Calculated properties

[DFT (PBE)] intermetallic NaAu3 [Fm-3m, No. 225] (remark: doubtful: the cell and its end members may not have kept one structure): mixing energy relative to Au and Na in the Im-3m structure = -154.5 meV/atom